Simulation summary

| compound | symmetry | case | method | remark | result | measured |
|---|---|---|---|---|---|---|
| ScIn₆Se₂S₆ | Fm3̄m | - | r2SCAN | - | net moment 0.0 μB per atom | - |
| ZnAl₅ | P6₃/mmc | - | r2SCAN | - | bulk modulus 92 GPa | - |
| Ti2NbCN2 | P63mc | - | r2SCAN | - | net moment 0.0 μB per atom | - |
| NaYAg3Sc3Se8 | R-3m | - | r2SCAN | - | shear modulus 25 GPa; Young's modulus 67 GPa | - |
| Mg4Pd3Cu | Im-3m | - | r2SCAN | - | ratio of the second-greatest to the greatest of the three principal plasma energies 1; share of sunlight that a flat surface absorbs 20 %; transmittance of daylight through a film 10 nm thick 47 %; plasmonic quality −ε1/ε2 at 633 nm 2.26; reflectance at 633 nm 80 %; contrast of the reflectance between polarisations at 633 nm 0 points | - |
| sodium cuprate(III) | Amm2 | - | r2SCAN+U | - | net moment 0.0 μB per atom | - |
| (103)-oriented Sc₄InGe₃O₄ surface | P4̄m2 | - | r2SCAN | - | surface energy 0.8 J/m² | - |
| AgGaSi2As4 | I-4 | - | HSE06 | - | theoretical least direct gap 0.89 eV | - |
| Li₄Al₃NbO₈ | R3m | - | r2SCAN | - | net moment 0.0 μB per atom | - |
| Cs₅GeSb₂As | Pnma | temperature: 300 | Boltzmann equation in r2SCAN | - | mean lattice thermal conductivity at 300 K by the Boltzmann equation in r2SCAN 0.27 W/(m K); lattice thermal conductivity in its worst direction at 300 K by the Boltzmann equation in r2SCAN 0.21 W/(m K); ratio of the best direction's lattice thermal conductivity to the worst's at 300 K by the Boltzmann equation in r2SCAN 1.65; mean width of the phonons, as a share of their frequency, in r2SCAN at 300 K 5.1 %; share of the lattice thermal conductivity that is tunnelling between modes in r2SCAN at 300 K 43 % | - |
| Mo₂AlSi₃ | P3₁12 | spin-orbit: if heavy | anisotropic Eliashberg theory in r2SCAN | - | superconducting temperature by anisotropic Eliashberg theory in r2SCAN, with any correction for spin-orbit coupling 0.0 K | - |
| (011̄2)-oriented Li₄Ag₂Te₃ surface | P3̄m1 | - | r2SCAN+D4 | - | surface energy 0.4 J/m² | - |
| KHg₂F₅ | P2₁/c | - | HSE06 | - | theoretical band gap 3.3 eV | - |
| BiSbAs₂ | Pm | - | r2SCAN+rVV10 | - | energy of formation 0.0 eV per atom | - |
| YbIr₄Ge₂P₁₀ | C2/m | - | r2SCAN | with spin-orbit coupling | energy above competing phases 49 meV/atom | - |
| HfZr | R3̄m | - | r2SCAN+D4 | - | energy of formation 0.1 eV per atom | - |
| CaCu₄P₂ | P4₂/mnm | - | r2SCAN | - | theoretical band gap 0.0 eV | - |
| CsAg₄GaSnAs₄Se₁₂ | I4̄ | - | r2SCAN+rVV10 | - | net moment 0.0 μB per atom | - |
| Y3MgN | Pm-3m | - | r2SCAN | - | shear modulus 53 GPa; Young's modulus 129 GPa | - |
| strontium hafnium sulfide | R3̄ | - | HSE06 | - | theoretical least direct gap 3.51 eV | - |
| InS | R3m | - | r2SCAN | - | energy of formation -0.7 eV per atom | InS (Pnnm): formation enthalpy -138.1 kJ/mol (298.15 K) |
| LiNbO3-type ZnSnO3 | R3c | temperature: 300, bands: hse06, carriers: electrons, doping: 19 | derived from HSE06 and from r2SCAN's bands fitted to HSE06's (with spin-orbit coupling) | - | theoretical band gap with spin-orbit coupling 3.19 eV | band gap 3.4 eV |
| VO(SO4) | C2 | - | r2SCAN+U | - | shear modulus 53 GPa; Young's modulus 120 GPa | - |
| Bi₁₂WMo₃Te₂O₃₆ | P1 | - | r2SCAN | - | volume 14 Å³ per atom | - |